{"formula": "MgI2/HfSSe bilayer", "xc": "r2SCAN+rVV10", "interlayer adhesion energy [meV Å⁻²]": 11.0, "separation between the two sheets [Å]": 3.69, "interface dipole potential step [eV]": -0.105}
{"formula": "Ca(OH)2/GaSe bilayer", "xc": "r2SCAN+rVV10", "interlayer adhesion energy [meV Å⁻²]": 11.4, "separation between the two sheets [Å]": 2.46, "interface dipole potential step [eV]": -0.107}
{"formula": "InOBr/WSe2 bilayer", "xc": "r2SCAN+rVV10", "interlayer adhesion energy [meV Å⁻²]": 12.6, "separation between the two sheets [Å]": 3.50, "interface dipole potential step [eV]": 0.0184}
{"formula": "WSeTe on MoTe2", "xc": "r2SCAN+rVV10", "interlayer adhesion energy [meV Å⁻²]": 17.3, "separation between the two sheets [Å]": 3.92, "interface dipole potential step [eV]": -0.0647}